Calculated properties

Formula & Symmetry & System & Theory & Density of states within about 0.2 eV of the Fermi level [states/eV per atom] \\
\hline
GaNi₄Ta & No. 12 & (100)-oriented surface, 6.4 Å film & r2SCAN & 0.613 \\